With r²SCAN+D3(BJ), we obtain for a two-dimensional crystal of ordered Hf0.5Ti0.5S2 (P2/m) (thickness of 2 layers) a mean distance to the closest neighbouring atom of 2.452 Å, a thickness excluding van der Waals radii of 8.684 Å and a mean layer spacing of 5.807 Å.

With PBE+D3(BJ), we obtain for a two-dimensional crystal of Bi1 Cl4 Li1 (C2/m) (1 monolayer) a mean distance to the closest neighbouring atom of 2.638 Å, a thickness excluding van der Waals radii of 3.128 Å, a lattice constant a of 3.916 Å and a b of 6.637 Å.

Calculations on the (010) surface of Cr1 Te3 Zn2 (Imm2) (6.6 Å thick layer) with PBE yield a mean distance to the closest neighbouring atom of 2.633 Å, a vertical distance between the film's topmost and bottommost nuclei of 4.815 Å and a minimum interatomic distance of 2.605 Å.

Calculations on a sheet of Mo2SeS3 (Cm) (1 layer) with PBE+D3(BJ) yield a mean distance to the closest neighbouring atom of 2.421 Å, a thickness excluding van der Waals radii of 3.469 Å, a lattice constant a of 6.363 Å and a b of 11.02 Å.

Calculations on the (11-20) surface of B2 N1 P1 (P3m1) (4.3 Å thick layer) with PBE yield a mean distance to the closest neighbouring atom of 1.601 Å, a vertical distance between the film's topmost and bottommost nuclei of 3.540 Å and a minimum interatomic distance of 1.438 Å.

With PBEsol, we obtain for the (001) surface of Co2 Fe1 (Cmcm) (10.2 Å thick layer) a mean distance to the closest neighbouring atom of 2.411 Å, a vertical distance between the film's topmost and bottommost nuclei of 8.353 Å and a minimum interatomic distance of 2.380 Å.

With PBEsol, we obtain for the (100) surface of Y2O2Te (I4/mmm) (9.7 Å film) a mean distance to the closest neighbouring atom of 2.374 Å, a vertical distance between the film's topmost and bottommost nuclei of 7.778 Å and a minimum interatomic distance of 2.074 Å.

Calculations on the (0001) surface of ordered Zr0.25Ti0.75 (P63/mmc) (9.4 Å thick layer) with PBEsol yield a mean distance to the closest neighbouring atom of 2.775 Å, a vertical distance between the film's topmost and bottommost nuclei of 6.929 Å and a minimum interatomic distance of 2.751 Å.

With PBE, we obtain for the (100) surface of Ca1 Mn5 S6 (C2/m) (11.1 Å thick layer) (remark: not the ground state) a mean distance to the closest neighbouring atom of 2.462 Å, a vertical distance between the film's topmost and bottommost nuclei of 9.606 Å and a minimum interatomic distance of 2.339 Å.

Calculations on the (10-10) surface of Al5 Ga1 N6 (P31m) (4.7 Å thick layer) with r²SCAN yield a mean distance to the closest neighbouring atom of 1.822 Å, a vertical distance between the film's topmost and bottommost nuclei of 3.209 Å and a minimum interatomic distance of 1.785 Å.

With PBEsol, we obtain for the (11-20) surface of Cu1 Pt1 Sn2 (P-3m1) (6.2 Å thick layer) a mean distance to the closest neighbouring atom of 2.623 Å, a vertical distance between the film's topmost and bottommost nuclei of 4.002 Å and a minimum interatomic distance of 2.614 Å.

With PBE, we obtain for the (010) surface of ordered Cs0.8Rb0.2F (C2/m) (4.3 Å thick layer) a mean distance to the closest neighbouring atom of 2.713 Å, a vertical distance between the film's topmost and bottommost nuclei of 2.201 Å and a minimum interatomic distance of 2.632 Å.